First-principles data

BH2 adsorbed on Rh(111) precovered with 1.3 hfac per nm², 1.57 nm² cell, hfac: hexafluoroacetylacetonate | RPBE//rev-vdW-DF2 (remark: the same calculation in rev-vdW-DF2 missed its lab check on clean surfaces; the clean surface's cell may differ in width) | adsorption energy difference from the bare surface (positive if weaker) 0.08 eV
CH$_{3}$CH(CH$_{3}$)OH(ads) on Ir(111) (1.9 CH3C5H4/nm² preadsorbed), 1.61 nm² of surface per periodic cell | RPBE//rev-vdW-DF2 (remark: the same calculation in rev-vdW-DF2 missed its lab check on clean surfaces; the clean surface's cell may differ in width; it binds differently on the clean surface) | adsorption energy difference from the bare surface (positive if weaker) 0.18 eV
NH$_{2}$NH on the DMBD-covered Ru(10$\bar{1}$5) surface (1.2 DMBD nm⁻²), 1.69 nm² cell, dmbd: 2,3-dimethylbutadiene | rev-vdW-DF2 (remark: this method missed its lab check on clean surfaces; the clean surface was searched harder than the layer; the clean surface's cell may differ in width) | adsorption energy difference from the bare surface (positive if weaker) 0.21 eV
hydrogen adatom on Al-terminated RuAl(100) bearing 11.2 preadsorbed hydrogen atoms per square nanometre, 1.61 nm² of surface per periodic cell | RPBE//rev-vdW-DF2 (remark: the same calculation in rev-vdW-DF2 missed its lab check on clean surfaces; the clean surface's cell may differ in width) | adsorption energy difference from the bare surface (positive if weaker) 0.05 eV
CH3CH2I adsorbed on Mo(110) precovered with 1.7 C6H6 per nm², 1.75 nm² cell | optB88-vdW//rev-vdW-DF2 (remark: the same calculation in rev-vdW-DF2 missed its lab check on clean surfaces; the clean surface's cell may differ in width) | adsorption energy difference from the bare surface (positive if weaker) 0.07 eV
RhCl(CO)$_{2}$ adsorbate on the RhAl(110) slab with mixed Al–Rh termination and a pre-existing Cl adlayer of 5.9 atoms/nm², 1.01 nm² of surface per periodic cell | RPBE//rev-vdW-DF2 (remark: the same calculation in rev-vdW-DF2 missed its lab check on clean surfaces; an adsorbed state may be short-lived; it may split as it lands) | adsorption energy difference from the bare surface (positive if weaker) 1.65 eV
Si2H6 adsorbed on Si-terminated MnP-type RhSi(011) (axes b < a < c) precovered with 4.4 CH2CHCH2 per nm², 1.58 nm² of surface per periodic cell | optB88-vdW//rev-vdW-DF2 (remark: the same calculation in rev-vdW-DF2 missed its lab check on clean surfaces; an adsorbed state may be short-lived; it binds differently on the clean surface) | adsorption energy difference from the bare surface (positive if weaker) 0.26 eV
TaCl$_{5}$ adsorbate on Si-terminated TaSi$_{2}$(10$\bar{1}$2) bearing 7.9 Cl atoms nm⁻², 1.53 nm² of surface per periodic cell | r2SCAN+rVV10//rev-vdW-DF2 (remark: the same calculation in rev-vdW-DF2 missed its lab check on clean surfaces; the surface itself rearranges; the layer rearranges into a lower form than its reference; may include a further rebuilding of the surface; the clean surface was searched harder than the layer; it binds differently on the clean surface) | adsorption energy difference from the bare surface (positive if weaker) 1.40 eV